Computed values

r2SCAN predicts that C11b MoGe2 (-2.4% uniaxial strain parallel to [100]) has a lowest q = 0 optical phonon frequency ν_opt (minus sign if imaginary) of 191.8 cm-1.
PBEsol predicts that the Ta-Ti-Mn compound TaTiMn4 in F-43m, #216 has a crystallographic density Dx of 9.958 g/cm3, a mean nearest-neighbor separation of 2.497 Å, a lattice parameter along the a axis of 6.688 Å and a ⟨dNN⟩ (Ta site, 16-fold coordination) of 2.804 Å.
r2SCAN gives the lithium magnesium mercury antimonide LiMgHgSb in F-43m, #216 a heat of formation of -0.40 eV per atom.
r2SCAN predicts that the Ti-Nb-Co compound Ti4NbCo5 in P4/mmm, #123 (at 3 GPa) has a (V − V0)/V0 of -1.722 %.
HISS gives the indium gallium aluminum antimonide InGa3Al4Sb8 in R3m, #160 a volume of 29.4 Å³ per atom.
PBEsol gives Ba2Li2PAs in P-6m2, #187 (remark: doubtful) a low-frequency dielectric constant of 30.2.
WC gives the sodium indium silicide NaInSi in P4/nmm, #129 a volume of 24.6 Å³ per atom.
LDA predicts that VTe2 in P-3m1 (+1.2% shear strain between [1-100] and [0001]) (remark: doubtful) has a strain-induced change in total energy of 0.234 meV per atom and a tangential stress of 0.315 GPa.
r2SCAN gives Ca2GeO4 in Ama2, #40 a lowest q = 0 optical phonon frequency ν_opt (minus sign if imaginary) of 55.26 cm-1, an average electronic part of the relative permittivity of 3.275 and a n_avg (long-wavelength limit, mean over directions) of 1.810.
LDA gives SiGe in P-4m2 (+2% uniaxial strain along [100]) a volume of 21.2 Å³ per atom.
HSE06+D3 gives rhombohedral ZnIn2S4 in R3m (+1.5% biaxial strain in the (0001) plane) (remark: without LO-TO splitting) a highest Γ-point phonon frequency of 375 cm-1.
GFN1-xTB (tight binding) gives GaIn3PAs3 in R3m, #160 a volume of 26.2 Å³ per atom.